Calculated properties

La2Rh2Cd (P4/mbm), (100) surface, 11.4 Å film / MACE-MPA-0 (machine-learned potential) / γ_surf: 0.88 J/m²
N3Ti2Zr (Immm), (0 0 1) surface plane, 18.6 Å thick film / MACE-MPA-0 (machine-learned potential) / γ_surf: 2.69 J/m²
Ag2CuSn (Pmn21), (1 0 0) surface plane, 9.5 Å thick film / PBEsol (remark: doubtful: it includes the strain energy of another functional's geometry) / γ_surf: 0.81 J/m²
hexagonal magnesium diboride, (11-20) surface plane, 4.6 Å thick film / PBE / γ_surf: 2.51 J/m²
Fe2PdPt (P4/mmm), (1 1 0) surface plane, 7.7 Å thick film / PBE / γ_surf: 1.96 J/m²
nisbite (nickel diantimonide), (0 1 0) surface plane, 9.5 Å thick film / r2SCAN (remark: doubtful: it includes the strain energy of another functional's geometry) / γ_surf: 0.81 J/m²
L12 Pt3V, (1 1 1) surface plane, 4.5 Å thick film / MEAM (force field) / γ_surf: 2.02 J/m²
ClK2PPb (Cmmm), (1 0 0) surface plane, 13.1 Å thick film / PBEsol (remark: doubtful: it includes the strain energy of another functional's geometry) / γ_surf: 0.09 J/m²
wurtzite zinc sulfide (P63mc), (10-10) surface plane, 6.7 Å thick film / PET-OMat-S+D3(BJ) (machine-learned potential) / γ_surf: 0.61 J/m²
CuIr2 (I4/mcm), (1 0 1) surface plane, 7.1 Å thick film / PET-OMAD-S (machine-learned potential) / γ_surf: 1.46 J/m²
InGaAl2N4 (I-4), (100) surface, 6.8 Å film / r2SCAN / γ_surf: 2.88 J/m²
AlCu2InO4 (C2/m), (0 1 0) surface plane, 7.6 Å thick film / PBEsol / γ_surf: 0.96 J/m²
AgCuSe3Sn (Cm), (0 1 0) surface plane, 6.2 Å thick film / PBE (remark: doubtful: it includes the strain energy of another functional's geometry) / γ_surf: 0.26 J/m²
ordered W0.75Mo0.25Si2 (Cmmm), (0 1 0) surface plane, 7.9 Å thick film / PET-OMAD-S (machine-learned potential) / γ_surf: 2.47 J/m²
zinc-blende GaP (F-43m), (110) surface, 9.7 Å film / PET-MAD-S 1.6 (machine-learned potential) / γ_surf: 0.89 J/m² [measured: surface energy 0.94 J/m² ((110) face, fracture energy, fracture experiments)]
In2BAs3 (P3m1), (11-20) surface, 6.1 Å film / PBE+D3(BJ) (remark: doubtful: it includes the strain energy of another functional's geometry) / γ_surf: 0.34 J/m²